First-principles data

1. gas-phase dissociation CH2NMe2 → MeN=CH2 + CH3, parent molecule: dimethylaminomethyl radical: B2GP-PLYP-D3(BJ)//ωB97X-D3(BJ) (remark: not checked against measurements) 0 K bond dissociation energy 0.81 eV
2. unimolecular gas-phase decomposition of AlH2(NiPr2) to AlH2 + NiPr2: PBE0-D3(BJ)//ωB97X-D3(BJ) (remark: not checked against measurements) 0 K bond dissociation energy 3.77 eV
3. gas-phase RuI2(CO)2 fragmenting into RuI(CO)2 and atomic iodine: B2GP-PLYP-D3(BJ)//ωB97X-D3(BJ) (remark: not checked against measurements) 0 K bond dissociation energy 2.27 eV
4. the gas-phase dissociation XeF3 → XeF2 + F: ωB97M-V//ωB97X-D3(BJ) (remark: not checked against measurements) 0 K bond dissociation energy 0.19 eV